Compound  Symmetry  Case  Method  Result
B4Co2Mo  Immm  (001) face, slab thickness = 12.3 Å  r2SCAN  surface energy per unit area 2.5 J/m²
ordered Sn1.5Ge0.5C  P3m1  neutral interstitial Cu, supercell size: 24 atoms  SCAN  electronic DOS in a window of about ±0.4 eV centered on the Fermi energy 0.209 states/eV per atom